Calculated properties

MVS predicts that the aluminum indium selenide AlIn3Se4 (Pm-3m) (on the lattice of AlIn3Te4) has a DOS within ~0.2 eV of EF of 0.511 states/eV per atom.

PBEsol gives RbLi2SeCl (I4mm) (on the lattice of CsLi2SeCl) a calculated electronic band gap of 2.7 eV.

MACE-MPA-0 (machine-learned potential) predicts that intermetallic BaNiGa (P63/mmc) has a C44 of 14.68 GPa, a Poisson's ratio (Voigt–Reuss–Hill average) of 0.370, a longitudinal sound velocity vl (polycrystalline) of 3.049 km s⁻¹, a polycrystalline transverse sound velocity of 1.383 km s⁻¹ and a Debye temperature from elastic wave velocities of 156.8 K.

PET-OMat-S (machine-learned potential) gives HfAg5 (P4/mmm) a volume of 18 Å³/atom.

PBEsol gives the gold aluminum sulfide AuAlS2 (P2/c) a polycrystalline transverse sound velocity of 2.367 km s⁻¹ and a Debye temperature from elastic wave velocities of 298.6 K.

r²SCAN gives the palladium cadmium fluoride PdCdF6 (R-3) a theoretical density of 5.114 g/cc, a mean nearest-neighbor separation of 1.955 Å, an a of 5.087 Å, a unit cell dimension c of 14.46 Å and a mean distance between the cadmium site and the 6 closest atoms of 2.228 Å. Experiment gives it a density of 5.16 g/cm³ (LiSbF6 type, X-ray) and a = 5.08, c = 14.39 Å (LiSbF6 type).

PBEsol predicts that VMnIrNi (Pmmm) (remark: doubtful) has a DOS within ~0.2 eV of EF of 0.773 states/eV per atom, a Fermi-surface average of vF of 3.338 10⁵ m/s, a spin polarisation of the electronic states near the Fermi level of 2.20 %, a GH of 148.3 GPa, an E_VRH of 369.4 GPa and a highest spin moment of any atom of 1.888 μB.

LDA gives the silver hafnium vanadium oxide AgHfVO5 (C2/c) (remark: doubtful: it includes the strain energy of another functional's geometry) an enthalpy of formation of -2.6 eV per atom.

sX-LDA predicts that the tin mercury sulfide SnHgS2 (P-3m1) (remark: doubtful: the gap is so narrow that the bands may be crossed or inverted) has a calculated electronic band gap of 0.1 eV.

mBJ predicts that Ge3Se4O2 (P1) has a calculated direct band gap of 2.286 eV.

PET-OMAD-S (machine-learned potential) gives TaPtGa (F-43m) (+1% uniaxial strain along [110]) an elastic strain energy of 1.057 meV atom⁻¹ and a stress along the uniaxial loading direction (positive for tension) of 1.908 GPa.

PET-OMAD-S (machine-learned potential) gives the sodium yttrium ruthenium hydride NaYRuH6 (F-43m) (-1.6% biaxial strain in the (111) plane) an elastic strain energy of 2.084 meV atom⁻¹ and an average in-plane stress (tensile positive) of -2.308 GPa.

PET-MAD-S 1.6+D3(BJ) (machine-learned potential) gives SrLa2O4 (Fd-3m) a volume of 19 Å³/atom.

r²SCAN+D3(BJ) predicts that Zn2Cl3Br (Pmm2) has an average electron effective mass of 0.36 m₀.

SevenNet-l3i5 (machine-learned potential) gives intermetallic HfIrCo4 (F-43m) (remark: without LO-TO splitting) a maximum zone-center phonon frequency (no LO-TO splitting) of 378 cm-1.

PBEsol predicts that ZrCu2Ge2 (I4/mmm) has a bulk modulus B of 138 GPa.